Calculated properties

## amorphous HfO2 with 6.7 OH per nm², reaction C4H11O3Si* + H* → C4H10 + H2O3Si* at a full inhibitor layer of butyltrihydroxysilane (bound by Si(nBu)(OH)3 + OH* → SiC4H11O3* + H2O; 4.2 per nm²), 1.19 nm² cell
optB88-vdW//r2SCAN+rVV10 results
remark: r2SCAN+rVV10 missed its lab check on layers' densities and losses; a higher saddle may lie on the way; one patch of a glass that a learned potential made; other bonds change too
activation barrier: 2.76 eV

## amorphous Ta2O5 with 4.7 OH per nm², carrying the product of O-H* + Mo(NMe2)4 → O-Mo(NMe2)3* + HNMe2 (with further changes of bonds), reaction Mo(NMe2)2(NMe2·H)* + H2 → MoH(NMe2)(NMe2·H)* + HNMe2, 1.27 nm² cell, gas at 10 Pa
transition-state theory on HSE06-D3(BJ)//r2SCAN+rVV10 results
remark: not checked against measurements; one patch of a glass that a learned potential made; the precursor's own reaction is doubtful; the slab has a lower form
log10 of the net rate per site in s⁻¹, ignoring competing reactions (150 °C): -9.2
log10 of the net rate per site in s⁻¹, ignoring competing reactions (250 °C): -6.9
log10 of the net rate per site in s⁻¹, ignoring competing reactions (350 °C): -5.4
log10 of the net rate per site in s⁻¹, ignoring competing reactions (450 °C): -4.3